Task: estimate the DD-PBE0 on HSE06 geometries result for an O interstitial in monoclinic hafnia (charge +1, spin 1/2, about C1 symmetry, nucleus: O with 1 O at 1.38 Å and 3 Hf at 2.17 to 2.77 Å, part of the defect and with the most spin) (remark: the sign means little, as η is near 1).
Answer: ¹⁷O quadrupole coupling constant 14.5 MHz